First-principles data

[HSE06] F19 Mg1 O5 V6 (P1, triclinic): calculated band gap = 2.23 eV
[r2SCAN] Ag1 Bi2 In8 (C2/m, monoclinic): ΔEf = 0.03 eV atom⁻¹
[r2SCAN+rVV10] Br6 Cs2 La1 Rb1 (P2₁/c, monoclinic): La 4f-band center vs. VBM (occupied states) = -0.37 eV, per-atom electron population of the occupied Br(4p) states = 5.6, Br 4p-band center vs. VBM (occupied states) = -0.62 eV
[r2SCAN] MgNi4Ga8 (I4/mmm): ρλ product along the least favorable axis = 17.6 ×10⁻¹⁶ Ω m²
[r2SCAN] Au1 Pt1 Sc1 Y1 (P4mm, tetragonal): DOS at the Fermi level (SOC included) = 0.59 per eV per atom
[r2SCAN+rVV10] Br7 Cl1 Pu3 (P3m1, trigonal): mean Bader charge on plutonium atoms = 1.81 e, mean Bader charge on bromine atoms = -0.67 e, mean Bader charge on chlorine atoms = -0.73 e
[r2SCAN] ordered NiGe₀.₇₅Si₀.₂₅ (P2₁/m, monoclinic): imaginary part of the dielectric constant due to interband transitions at 3 eV = 14, imaginary part of the dielectric constant due to interband transitions at 5 eV = 13
[r2SCAN shifted to the HSE06 gap+SOC] Br1 H1 Pt1 (Ama2, orthorhombic): calculated offset of the absorption onset above the band gap = 0.27 eV, direct-transition absorption onset at α = 10 × 10⁴ cm⁻¹ = 2.68 eV, α_dir(589 nm) = 0.00 per μm, maximum theoretical PV efficiency for a 0.5-micrometer-thick absorber (direct absorption only) = 11.1 %
[r2SCAN] P1 Si2 Zr6 (P6̄2m, hexagonal): hyperbolic spectral bandwidth Δ(ħω) = 0.00 eV, average imaginary part of the interband relative permittivity (800–2500 nm) = 38
[r2SCAN] Ag1 Au1 Hf1 Ti1 (P4mm, tetragonal): mean Bader charge on hafnium atoms = 0.92 e, mean Bader charge on titanium atoms = 0.90 e, mean Bader charge on silver atoms = -0.64 e, mean Bader charge on gold atoms = -1.18 e
[r2SCAN+rVV10] Au3 Ba2 Bi4 Ca1 (P4̄m2, tetragonal) (remark: metallic, and in good metals electrons carry most of the heat): K/G = 2.78, speed of longitudinal sound waves = 2.87 km/s, transverse sound velocity = 1.41 km/s, average acoustic velocity = 1.59 km/s, TD = 152 K, amorphous limit of the lattice thermal conductivity = 0.33 W/(m·K)
[r2SCAN] Ge1 La1 Nb1 (P4/nmm, tetragonal): reflectance at a wavelength of 450 nm = 52 %, reflectance at a wavelength of 550 nm = 52 %, reflectance at a wavelength of 633 nm = 50 %, reflectance at a wavelength of 650 nm = 51 %
[r2SCAN] N3 O6 Pu1 (R3m, rhombohedral): dNN(N–O) = 1.24 angstrom, dNN(Pu–O) = 2.47 angstrom
[r2SCAN+rVV10] C₁₃H₁₈BrNO₂ (P2₁, monoclinic): energy separation ΔE to the next valence band = 0.00 eV
[r2SCAN] Rh3 Te2 (P2₁/m, monoclinic): hyperbolic spectral bandwidth Δ(ħω) = 0.00 eV, average imaginary part of the interband relative permittivity (800–2500 nm) = 33
[r2SCAN] Ca3Sn2N2 (I4/mmm), 119Sn Mössbauer spectrum: isomer shift (IS) at the Sn site relative to CaSnO₃ or SnO₂ = 1.96 mm/s, Mössbauer quadrupole splitting of tin = 1.42 mm/s, tin electric field gradient (Vzz) = -17.2 ×10²¹ V/m², asymmetry parameter of the electric field gradient at Sn = 0.00